DFT results

[rev-vdW-DF2] MeCp-precovered Ir(211) (1.6 ligands/nm²) with adsorbed HCO, 1.82 nm² surface supercell: sum of net atomic Bader charges over the adsorbate = -0.40 e, adsorption-induced work function shift Δφ = -0.02 eV, highest-frequency harmonic mode of the adsorbate = 2871 cm⁻¹